DFT (PBEsol) run on orthorhombic Ni3Cu3Li2 [Fmmm] finished: N(E) within ~0.4 eV of EF = 0.909 states/eV per atom, shear modulus (VRH average) = 50.48 GPa, Young's modulus (Voigt–Reuss–Hill average) = 134.4 GPa, highest zone-center phonon frequency of the computed cell = 472.7 cm^-1, ν_VRH = 0.331, isotropic aggregate VP = 5.235 km/s
hybrid DFT (HSE06) run on tetragonal AlRh [P4/mmm] finished: N(E) within ~0.4 eV of EF = 0.214 states/eV per atom
DFT (PBEsol) run on orthorhombic LaSi3Ge2 [Imm2] finished: N(E) within ~0.4 eV of EF = 0.452 states/eV per atom, shear modulus (VRH average) = 44.56 GPa, Young's modulus (Voigt–Reuss–Hill average) = 113.7 GPa, highest zone-center phonon frequency of the computed cell = 319.1 cm^-1, ΔH_mix relative to LaGe5 (Immm) and LaSi5 (Immm) = 30.95 meV atom⁻¹, ν_VRH = 0.276
DFT (LDA) run on cubic NiInSb [F-43m] finished: N(E) within ~0.4 eV of EF = 0.426 states/eV per atom
DFT (LDA) run on rhombohedral Sn3ZrSe8 [R-3m] finished: N(E) within ~0.4 eV of EF = 0.391 states/eV per atom
SCAN run on monoclinic GaInMo2O6 [Pm] finished: N(E) within ~0.4 eV of EF = 0.290 states/eV per atom, largest single-site spin moment (m_max) = 1.841 Bohr magnetons
DFT (r2SCAN) run on Nb2CN [Amm2] finished: N(E) within ~0.4 eV of EF = 0.365 states/eV per atom
HSEsol run on monoclinic Pt5Mn [P2/m] finished: N(E) within ~0.4 eV of EF = 0.475 states/eV per atom, spin polarization around the Fermi energy = 15.57 %, largest single-site spin moment (m_max) = 4.307 Bohr magnetons